First-principles data

With r2SCAN+rVV10, we obtain for one He atom in Al2SiO5 in the amorphous state (at the bottleneck of one simulation cell, within a ring of 3 Al, 3 Si and 6 O, centered 1.71 Å from the nearest atom of the unperturbed glass, shortest contact He···O 2.24 Å) (remark: not checked against measurements; a learned potential made the glass) a barrier to permeation (highest point of the easiest path through the glass, relative to the free gas) of 0.70 eV, a barrier to diffusion (highest point of the easiest path through the glass, relative to the lowest site) of 0.68 eV and a zero-point correction to the barrier to permeation of 0.06 eV.